Simulation summary

| compound | space group | system | method | remark | result |
|---|---|---|---|---|---|
| wurtzite aluminium nitride | P6$_3$mc, #186 | pair made of an Al vacancy and O replacing N, ground-state structure at each charge state q | DD-r²SCAN | not checked against measurements | relaxation volume ΔV$_{rel}$ of the -1 charge state, Fermi energy at the valence band edge 2.7 Å3; ΔV$_{rel}$ (q = -1, E$_F$ = E$_C$) -4.3 Å3; linear strain dependence of the formation energy under in-plane biaxial tension on (001), defect charge -1, Fermi level pinned at the valence band edge -179 meV/%; strain derivative of the defect formation energy for uniaxial stress along [100] (tensile strain positive), charge state -1, E$_F$ at the VBM, minimum over defect orientations -82 meV/%; max ∂E$_{form}$/∂ε for [100] uniaxial stress, tension positive, maximum taken over orientations, charge state q = -1, ε$_F$ = VBM -36 meV/% |
| fcc Rh symmetric tilt Σ5 (210)/[001] GB with W solute | - | one segregated atom for every 0.81 nm² of boundary | r²SCAN | not checked against measurements; the host has moments that may be an artifact | solute segregation energy at the fracture surface, lowest-energy site of both surfaces, relative to a substitutional site in bulk Rh (negative means attraction to the surface) -0.28 eV |